Within DFT (r2SCAN), Si: silicon with 1 As and 1 B added, and 1 Si removed, in charge state +1, structure cd6ed4 is found to have an energy relative to the starting structure of -0.02 eV.